Relaxed structures from a DFT study of As on Zn's site in MgZnSe2 (P-4m2)

They can include metastable forms and reference structures, such as a clean host or a free molecule. Learned potentials proposed many of the starting structures, and made any amorphous part.

A periodic cell (AsMg12Se24Zn11, charge -1), relaxed in DD-RSH-CAM:
48
Lattice="-4.0806 -8.1612 -5.8158 4.0806 -8.1612 5.8158 -8.1612 4.0806 5.8158" pbc="T T T"
Zn -6.241 -6.189 -2.853
Zn -2.001 -10.188 -2.784
Se -6.12 -8.214 -1.461
Se -2.042 -8.15 -1.543
Se -6.129 -4.106 -1.538
Se -2.043 -3.846 -1.502
Se -1.937 -12.243 -1.445
Mg -0.071 -8.188 -0.062
Mg -4.006 -12.272 0.002
Mg -3.993 -8.216 -0.037
Mg -8.153 -4.129 -0.016
Mg -4.094 -4.094 -0.029
Mg -0.007 -4.115 -0.004
Mg -0.055 -0.068 0.007
Se -0.289 -14.333 1.409
Se -7.808 -2.077 1.366
Se -4.11 -10.236 1.51
Se -0.053 -10.15 1.538
Se -8.166 -6.137 1.501
Se -4.048 -6.138 1.456
Se 0.008 -6.148 1.488
Se -3.982 -2.061 1.502
Se 0.077 -2.09 1.514
As -10.181 -1.318 2.279
Zn -6.095 -6.105 2.835
Zn -6.149 -10.222 2.888
Zn -2.093 -10.163 2.939
Zn 1.985 -10.022 2.884
Zn -2.026 -6.151 2.899
Zn 2.029 -6.052 2.933
Zn -1.949 -2.058 2.9
Zn -5.97 -2.082 2.966
Se -6.135 -8.149 4.211
Se -6.154 -12.231 4.347
Se 1.971 -8.066 4.346
Se -6.093 -4.125 4.331
Se -1.978 -4.102 4.305
Se -6.115 -0.017 4.322
Se -2.158 -8.133 4.351
Mg -0.096 -8.175 5.822
Mg -4.03 -4.092 5.79
Mg -4.082 -0.018 5.843
Mg -7.988 -8.161 5.939
Mg -4.278 -8.16 5.922
Se -4.11 -6.07 7.348
Se -0.092 -6.141 7.343
Se -4.107 -2.07 7.312
Zn -2.098 -6.114 8.757

A periodic cell (AsMg12Se24Zn11, charge -2, net moment 1 μB), relaxed in DD-RSH-CAM with forces of up to 0.16 eV/Å left:
48
Lattice="-4.0806 -8.1612 -5.8158 4.0806 -8.1612 5.8158 -8.1612 4.0806 5.8158" pbc="T T T"
Mg -4.087 -8.157 -5.769
Zn -6.326 -6.105 -2.763
Zn -1.979 -10.146 -2.744
Se -1.928 -12.252 -1.453
Se -2.007 -8.072 -1.526
Se -2.08 -4.147 -1.527
Se -6.122 -8.172 -1.405
Se -6.287 -4.071 -1.405
Mg -4.088 -4.027 -0.067
Mg -3.984 -12.284 0.023
Mg -0.063 -8.197 0.002
Mg -3.971 -8.147 -0.024
Mg -0.122 -4.061 -0.006
Mg -8.161 -8.094 0.091
Mg -8.44 -3.913 0.154
Se -7.435 -1.92 1.311
Se -0.443 -14.322 1.444
As -10.016 -1.965 1.438
Se -4.094 -10.21 1.486
Se -0.031 -10.223 1.542
Se -4.045 -6.068 1.46
Se 0.028 -6.118 1.494
Se -8.178 -6.029 1.523
Se 0.125 -2.049 1.543
Se -3.921 -2.043 1.571
Zn -6.093 -6.014 2.814
Zn -6.148 -10.202 2.861
Zn -2.082 -10.231 2.949
Zn -2.013 -6.12 2.885
Zn -1.886 -2.01 2.936
Zn 1.959 -10.262 3.025
Zn 2.023 -6.12 2.968
Zn -5.851 -1.998 3.125
Se -6.151 -8.088 4.135
Se -6.22 -12.262 4.219
Se 1.99 -8.17 4.338
Se -2.13 -8.129 4.293
Se -1.967 -4.083 4.333
Se -6.084 -4.091 4.384
Se -6.127 0.061 4.428
Mg -4.275 -8.165 5.842
Mg -0.086 -8.202 5.827
Mg -4.02 -4.103 5.838
Mg -7.962 -8.237 5.931
Se -0.135 -6.163 7.341
Se -4.206 -6.121 7.329
Se -4.125 -2.041 7.308
Zn -2.175 -6.166 8.692

A periodic cell (AsMg12Se24Zn11, charge -3), relaxed in DD-RSH-CAM:
48
Lattice="-4.0806 -8.1612 -5.8158 4.0806 -8.1612 5.8158 -8.1612 4.0806 5.8158" pbc="T T T"
Zn -1.957 -10.145 -2.725
Zn -6.342 -6.096 -2.717
Se -1.986 -8.099 -1.46
Se -1.852 -12.25 -1.444
Se -6.13 -8.166 -1.361
Se -6.332 -4.056 -1.386
Se -2.113 -4.066 -1.423
Mg -3.918 -12.313 0.017
Mg -3.966 -8.134 0.006
Mg -4.148 -3.957 -0.017
Mg -0.04 -8.212 0.053
Mg -8.194 -8.075 0.098
Mg -12.036 -3.957 0.091
Mg -0.142 -4.015 0.062
Mg -8.599 -3.815 0.102
Se -7.402 -1.967 1.304
Se -0.586 -14.282 1.402
Se -0.001 -10.264 1.549
Se -4.07 -10.228 1.467
Se 0.043 -6.111 1.531
Se -8.218 -5.963 1.464
Se -4.029 -6.032 1.461
As -10.086 -1.983 1.452
Se -3.933 -2.004 1.637
Se 0.135 -1.982 1.571
Zn -6.127 -5.956 2.741
Zn -6.15 -10.216 2.815
Zn -2.058 -10.245 2.945
Zn -2.009 -6.137 2.914
Zn 1.987 -10.243 3.039
Zn 2.056 -6.126 3.001
Zn -1.88 -1.988 2.954
Zn -5.923 -1.987 3.16
Se -6.152 -8.05 3.99
Se -6.233 -12.339 4.056
Se -2.128 -8.153 4.306
Se -1.932 -4.084 4.347
Se 2.085 -8.168 4.371
Se -6.086 -4.101 4.393
Se -6.169 0.077 4.446
Mg -4.409 -8.33 5.81
Mg -0.032 -8.222 5.8
Mg -4.009 -4.149 5.826
Mg -7.773 -8.312 5.948
Se -4.249 -6.217 7.244
Se -0.129 -6.197 7.32
Se -4.139 -2.058 7.262
Zn -2.217 -6.255 8.586

A periodic cell (AsMg12Se24Zn11, atomic moments summing to 0.5 μB), relaxed in r2SCAN+rVV10:
48
Lattice="-4.0806 -8.1612 -5.8158 4.0806 -8.1612 5.8158 -8.1612 4.0806 5.8158" pbc="T T T"
Zn -6.277 -6.184 -2.855
Zn -2.028 -10.165 -2.844
Se -2.055 -8.13 -1.553
Se -2.067 -12.232 -1.532
Se -6.136 -8.205 -1.485
Se -6.126 -4.116 -1.543
Se -2.06 -3.862 -1.396
Mg -0.035 -12.248 -0.009
Mg -8.161 -8.179 0.049
Mg -4.047 -8.185 -0.018
Mg -0.061 -8.194 -0.029
Mg -8.152 -4.143 0
Mg -0.036 -0.072 -0.008
Mg -4.152 -4.107 0.058
Mg 0.035 -4.109 0.063
Se -0.285 -14.325 1.433
Se -7.877 -2.068 1.438
Se -4.108 -10.21 1.535
Se -0.032 -10.218 1.525
Se -4.083 -6.158 1.541
Se -0.005 -6.164 1.525
Se -4.02 -2.049 1.547
Se -8.153 -6.141 1.56
Se 0.037 -2.062 1.555
As -10.21 -1.511 2.534
Zn -6.127 -10.204 2.928
Zn -2.068 -10.217 2.902
Zn 1.985 -10.08 2.895
Zn -6.113 -6.139 2.928
Zn -2.032 -6.133 2.91
Zn 2.031 -6.095 2.909
Zn -1.994 -2.071 2.927
Zn -5.986 -2.065 3.001
Se -6.137 -12.239 4.328
Se -6.132 -8.181 4.316
Se -2.047 -8.173 4.271
Se 1.999 -8.106 4.307
Se -6.114 -4.118 4.335
Se -2.041 -4.107 4.307
Se -6.12 -0.004 4.328
Mg -4.074 -8.157 5.811
Mg -0.037 -8.171 5.832
Mg -4.069 -4.106 5.845
Mg -0.005 -4.088 5.83
Se -4.127 -6.141 7.374
Se -0.104 -6.13 7.353
Se -4.083 -2.064 7.364
Zn -2.1 -6.119 8.76
